First-principles data

bare InP (110) substrate, surface In atom (bonded to 3 P, and to Si of the adsorbate; 0.2 Å below the adsorbate-free surface's top heavy atom) beside the adsorbed product of the step Si2Cl6 → SiCl3* + SiCl3* (SiCl3 = trichlorosilyl), areal coverage of 0.68 per square nanometer by PBEsol ΔSCF on r2SCAN+rVV10 geometries (remark: its lab check passed, but had no case like this; the product may have lower forms) → core-level In 3d5/2 binding-energy shift (relative to the substrate's own line) 0.08 eV
hydroxylated bixbyite In₂O₃(111) substrate with 3.4 × 10¹⁴ bridging OH groups/cm², surface In atom (bonded to 5 O, and to O of the adsorbate; 1.7 Å below the adsorbate-free surface's top heavy atom; one of 2 alike) beside reacted acetic acid (split into C2H3O2 (on In) and H (on O)), areal coverage of 0.56 per square nanometer by r2SCAN ΔSCF on r2SCAN+rVV10 geometries (remark: other products may be lower) → core-level In 3d5/2 binding-energy shift (relative to the substrate's own line) 0.35 eV, initial-state part of the In 3d5/2 shift (relative to the substrate's own line) 0.26 eV, final-state (screening) part of the In 3d5/2 shift (relative to the substrate's own line) 0.09 eV